{"formula": "amorphous indium-zinc oxide (2:1 In:Zn)", "case": "O atom (bonded to 3 In and 1 Zn; 3.29 Å from the defect) at an O vacancy holding two H (charge +2; as one H on metal and a hydroxyl; the missing O was bonded to 4 In; nearest metals In at 1.9 Å, In at 2.0 Å, In at 2.4 Å, In at 2.6 Å and In at 3.3 Å)", "xc": "HSE06 on r2SCAN geometries", "remark": "such values missed their lab check; a learned potential made the glass; includes a lasting rearrangement of the glass", "quadrupole coupling C_Q of ¹⁷O [MHz]": 3.08}
{"formula": "amorphous indium-gallium oxide (1:1 In:Ga)", "case": "O atom (bonded to 1 In and 3 Ga at 1.95 to 2.33 Å), pristine, quenched model 5", "xc": "LAK on r2SCAN geometries", "remark": "such values missed their lab check; a learned potential made the glass", "quadrupole coupling C_Q of ¹⁷O [MHz]": 2.58}
{"formula": "amorphous indium-zinc oxide (1:3 In:Zn)", "case": "O atom (bonded to 1 In and 3 Zn; 3.43 Å from the defect) at an O vacancy holding one H (charge +1; as H on metal; the missing O was bonded to 1 In and 3 Zn; nearest metals Zn at 1.8 Å, Zn at 2.0 Å, In at 2.4 Å, Zn at 2.5 Å and Zn at 3.0 Å)", "xc": "HSE06 on r2SCAN geometries", "remark": "such values missed their lab check; a learned potential made the glass", "quadrupole coupling C_Q of ¹⁷O [MHz]": 3.49}
{"formula": "amorphous 1:3:2 indium-gallium-zinc oxide", "case": "O atom (bonded to 3 Ga; 3.21 Å from the defect) at an O vacancy with one H 2.5 Å away (charge -1; as H on metal; the missing O was bonded to 2 In, 1 Ga and 1 Zn; the metals nearest to the vacant site are In at 1.8 Å, In at 1.9 Å, Ga at 2.3 Å, Zn at 2.5 Å and Zn at 3.7 Å)", "xc": "LAK on r2SCAN geometries", "remark": "such values missed their lab check; a learned potential made the glass; metals trap two of the electrons, and in HSE06 such forms are almost never as stable as charge +1", "quadrupole coupling C_Q of ¹⁷O [MHz]": 5.00}
{"formula": "amorphous 3:1:1 indium-gallium-zinc oxide", "case": "O atom (bonded to 3 In and 1 Ga at 1.94 to 2.26 Å), pristine, quenched model 5", "xc": "r2SCAN with semicore states", "remark": "such values missed their lab check; a learned potential made the glass", "quadrupole coupling C_Q of ¹⁷O [MHz]": 2.29}
{"formula": "amorphous indium-zinc oxide (1:1 In:Zn)", "case": "O atom (bonded to 3 In and 1 Zn; 2.93 Å from the defect) at interstitial H (charge -1; as H on metal; nearest metals Zn at 1.6 Å, In at 1.9 Å, Zn at 2.2 Å, In at 3.2 Å and In at 3.2 Å)", "xc": "HSE06 on r2SCAN geometries", "remark": "such values missed their lab check; a learned potential made the glass; usually not the lowest form at this charge", "quadrupole coupling C_Q of ¹⁷O [MHz]": 2.48}
{"formula": "amorphous indium-zinc oxide (5:1 In:Zn)", "case": "O atom (bonded to 3 In; to 4 In without the defect; 2.94 Å from the defect) at an O vacancy (charge +2; the missing O was bonded to 2 In and 1 Zn; nearest metals Zn at 2.3 Å, In at 2.5 Å, In at 2.9 Å, Zn at 3.2 Å and In at 3.2 Å)", "xc": "LAK on r2SCAN geometries", "remark": "such values missed their lab check; a learned potential made the glass", "quadrupole coupling C_Q of ¹⁷O [MHz]": 3.93}
{"formula": "amorphous 2:3:1 indium-gallium-zinc oxide", "case": "O atom (bonded to 1 In and 2 Ga; 2.68 Å from the defect) at an O vacancy with one H 3.0 Å away (charge -1; as H on metal; the missing O was bonded to 2 Ga and 1 Zn; the metals nearest to the vacant site are Zn at 1.8 Å, In at 2.0 Å, In at 2.5 Å, Ga at 3.3 Å and Ga at 3.5 Å)", "xc": "LAK on r2SCAN geometries", "remark": "such values missed their lab check; a learned potential made the glass; metals trap two of the electrons, and in HSE06 such forms are almost never as stable as charge +1; includes a lasting rearrangement of the glass", "quadrupole coupling C_Q of ¹⁷O [MHz]": 4.83}